{"formula": "TiPtAl", "sg": "P6₃/mmc", "case": "(0001)-oriented surface, terminated by PtAl over Ti and, on the other side, terminated by Ti over PtAl", "xc": "r²SCAN", "mean surface energy [J/m²]": 1.58, "mean tensile surface stress averaged over directions [N/m]": 2.0}
{"formula": "Zn₃SeS₂", "sg": "Cc", "case": "(101)-oriented surface, terminated by Zn₃SeS₂ over Zn₃SeS₂", "xc": "r²SCAN", "mean surface energy [J/m²]": 0.50, "mean tensile surface stress averaged over directions [N/m]": 0.3}
{"formula": "Y2Mn2B2C", "sg": "C2/m", "case": "(100) surface, ending in half a plane of Y over C and, on the other side, ending in half a plane of Y over B", "xc": "r²SCAN", "mean surface energy [J/m²]": 2.03, "mean tensile surface stress averaged over directions [N/m]": 0.5}
{"formula": "3C-SiC", "sg": "F-43m", "case": "(100) surface, ending in Si over C and, on the other side, ending in C over Si", "xc": "r²SCAN", "mean surface energy [J/m²]": 3.54, "mean tensile surface stress averaged over directions [N/m]": 1.1, "measured": "SiC (phase not stated): mean surface energy = 2.8 J/m² (ceramic)"}
{"formula": "Co₃B (tricobalt boride)", "sg": "Pnma", "case": "(010)-oriented surface, terminated by a half layer of Co over Co and, on the other side, terminated by a half layer of Co over CoB", "xc": "r²SCAN", "mean surface energy [J/m²]": 2.87, "mean tensile surface stress averaged over directions [N/m]": 1.7}
{"formula": "Mn5GaSe8", "sg": "F-43m", "case": "(111) surface, ending in half a plane of Se over Se and 3 Mn and, on the other side, ending in half a plane of Se over Ga", "xc": "r²SCAN", "mean surface energy [J/m²]": 0.54, "mean tensile surface stress averaged over directions [N/m]": 0.6}
{"formula": "La2Fe2O7", "sg": "Fd-3m", "case": "(111) surface, ending in 3 O over LaFe3 and, on the other side, ending in 3 O over O and La3Fe", "xc": "r²SCAN", "mean surface energy [J/m²]": 0.54, "mean tensile surface stress averaged over directions [N/m]": 3.3}
{"formula": "Mg₂Cd₂Te₃Se", "sg": "C2", "case": "(111̄)-oriented surface, terminated by MgCdTeSe over Mg and, on the other side, terminated by CdTe over Te", "xc": "r2SCAN+rVV10", "mean surface energy [J/m²]": 0.44, "mean tensile surface stress averaged over directions [N/m]": 0.2}
{"formula": "BaCrF₄", "sg": "I4/mcm", "case": "(101)-oriented surface, terminated by F over Ba and, on the other side, terminated by F over Cr", "xc": "r2SCAN+U", "mean surface energy [J/m²]": 0.53, "filled surface states above valence top [eV]": 0.20, "mean tensile surface stress averaged over directions [N/m]": 0.4}
{"formula": "ScGe₂ (scandium digermanide)", "sg": "Cmcm", "case": "(010)-oriented surface, terminated by Sc over Ge and, on the other side, terminated by 2 Ge over Sc", "xc": "r²SCAN", "mean surface energy [J/m²]": 1.28, "mean tensile surface stress averaged over directions [N/m]": 0.2}
{"formula": "BaSrCu₂S₂F₂", "sg": "P4mm", "case": "(001)-oriented surface, terminated by a half layer of Ba over 2 F and, on the other side, terminated by a half layer of Ba over S", "xc": "r²SCAN", "mean surface energy [J/m²]": 0.94, "mean tensile surface stress averaged over directions [N/m]": 0.0}
{"formula": "VRh", "sg": "P4/mmm", "case": "(001)-oriented surface, terminated by V over Rh and, on the other side, terminated by Rh over V", "xc": "r²SCAN", "mean surface energy [J/m²]": 2.96, "mean tensile surface stress averaged over directions [N/m]": 2.7}